{"formula": "magnesium cadmium fluoride MgCdF4", "sg": "Cmmm", "case": "O substituting for F (O_F) (4-fold site), +1.5% equibiaxial strain parallel to (010), a {110} plane of the underlying tetragonal lattice, O doping level 12.5%", "xc": "revPBE+D3(BJ)", "total spin moment per cell [Bohr magnetons]": 1, "maximum site-projected spin moment [Bohr magnetons]": 0.905}
{"formula": "Li-Pt compound Li2Pt", "sg": "P6/mmm", "case": "(11-20) face, 8.3-Å-thick slab", "xc": "DFT-PBEsol", "mean distance to the closest neighbouring atom [Å]": 2.448, "film thickness (nucleus to nucleus) [Å]": 6.375, "separation of the closest pair of atoms [Å]": 2.303}
{"formula": "molybdenum tungsten nitride MoWN2", "sg": "P3m1", "case": "C substituting for N (C_N) (site 2 of 4), site fraction 1/16", "xc": "r2SCAN+D3(BJ)-ATM", "density of electronic states g(E) within roughly 0.4 eV on either side of the Fermi level [states/eV per atom]": 0.332}
{"formula": "cobalt nickel silicide CoNi3Si8", "sg": "C2/m", "case": "Zn substituting for Ni (Zn_Ni) (site 2 of 2), site fraction 1/9", "xc": "DFT (LDA)", "substitution energy [eV]": 3.22}